DFT results

When the O_i–Mg_Si pair in 4H-carborundum (4H polytype, charge -1, spin 1/2, on the quasi-cubic site of Si, about Cs symmetry, nucleus: C with 3 Si at 1.82 to 1.84 Å and 1 Mg at 2.07 Å, 3.17 Å from the atom with the most spin) is calculated with PBEsol on HSE06 geometries, the isotropic ¹³C hyperfine coupling a is 28.0 MHz, the axial ¹³C hyperfine coupling b (A∥ = a + 2b) is 7.45 MHz and the net spin on the atom (in its Voronoi cell) is 0.077 electrons.

When the Vac_C–Be_C pair in diamond (carbon) (charge -1, spin 1/2, about Cs symmetry, nucleus: C with 4 C at 1.51 to 1.55 Å, 1.51 Å from the atom with the most spin) is calculated with PBEsol on HSE06 geometries, the isotropic ¹³C hyperfine coupling a is -12.5 MHz, the axial ¹³C hyperfine coupling b (A∥ = a + 2b) is 1.02 MHz and the net spin on the atom (in its Voronoi cell) is 0.002 electrons.